First-principles data

L12 YIn<sub>3</sub> was studied in isotropic Eliashberg theory in r2SCAN, where its r2SCAN superconducting transition temperature from isotropic Eliashberg theory including any spin-orbit correction equals 1.0 K. orthorhombic Sc<sub>5</sub>Al<sub>2</sub>O<sub>2</sub> in No. 74 was studied in isotropic Eliashberg theory in r2SCAN, where its r2SCAN superconducting transition temperature from isotropic Eliashberg theory including any spin-orbit correction equals 0.0 K. Within isotropic Eliashberg theory in r2SCAN, monoclinic La<sub>2</sub>Rh<sub>2</sub>Zn in No. 15 is found to have a r2SCAN superconducting transition temperature from isotropic Eliashberg theory including any spin-orbit correction of 1.1 K. Within Eliashberg theory (on r2SCAN's linear response, with PBEsol's spin-orbit correction), rhombohedral Zr<sub>2</sub>Ir<sub>3</sub>In<sub>2</sub> in No. 160 (spin-orbit: if heavy) is found to have a r2SCAN superconducting transition temperature from isotropic Eliashberg theory including any spin-orbit correction of 1.7 K, a r2SCAN superconducting critical temperature from the anisotropic Eliashberg equations with any spin–orbit coupling (SOC) correction applied of 1.9 K, an electron-phonon mass enhancement parameter λ at the r2SCAN level, after any spin-orbit coupling correction of 0.55, an ω<sub>log</sub> (r2SCAN, with any SOC correction) of 13.9 meV, a r2SCAN electronic specific heat coefficient γ, including any spin-orbit correction of 22.23 mJ/(mol K²) and a defect-free London length λ<sub>L</sub> calculated with r2SCAN, including the spin-orbit correction if any of 85 nm. TiAg2 in P4/nmm was studied in isotropic Eliashberg theory in r2SCAN, where its r2SCAN superconducting transition temperature from isotropic Eliashberg theory including any spin-orbit correction equals 0.0 K. Within isotropic Eliashberg theory in r2SCAN, MgPd2 in Pnma is found to have a r2SCAN superconducting transition temperature from isotropic Eliashberg theory including any spin-orbit correction of 0.0 K. NdAg2Si2 in I4/mmm was studied in isotropic Eliashberg theory in r2SCAN, where its r2SCAN superconducting transition temperature from isotropic Eliashberg theory including any spin-orbit correction equals 0.0 K. CaAg2 in Imma was studied in isotropic Eliashberg theory in r2SCAN, where its r2SCAN superconducting transition temperature from isotropic Eliashberg theory including any spin-orbit correction equals 0.0 K. Within isotropic Eliashberg theory in r2SCAN, cubic Mg<sub>3</sub>Ni<sub>2</sub>Ga in No. 227 is found to have a r2SCAN superconducting transition temperature from isotropic Eliashberg theory including any spin-orbit correction of 0.0 K. Within isotropic Eliashberg theory in r2SCAN, monoclinic YCuSi<sub>2</sub> in No. 12 (spin-orbit: if heavy) is found to have a r2SCAN superconducting transition temperature from isotropic Eliashberg theory including any spin-orbit correction of 0.0 K. Within isotropic Eliashberg theory in r2SCAN, orthorhombic Ti<sub>3</sub>Ru in No. 71 is found to have a r2SCAN superconducting transition temperature from isotropic Eliashberg theory including any spin-orbit correction of 6.1 K. hexagonal CaNi<sub>2</sub>Sn in No. 194 (spin-orbit: if heavy) was studied in Eliashberg theory (on r2SCAN's linear response, with PBEsol's spin-orbit correction), where its r2SCAN superconducting transition temperature from isotropic Eliashberg theory including any spin-orbit correction equals 0.0 K, its r2SCAN superconducting critical temperature from the anisotropic Eliashberg equations with any spin–orbit coupling (SOC) correction applied equals 0.0 K, its λ<sub>e</sub>-ph equals 0.27, its electron-phonon-coupling-weighted log-average phonon energy equals 12.2 meV, its r2SCAN electronic specific heat coefficient γ, including any spin-orbit correction equals 6.60 mJ/(mol K²) and its product λ⟨ω²⟩ of EPC constant and mean square phonon frequency in r2SCAN, with any SOC correction equals 59 meV².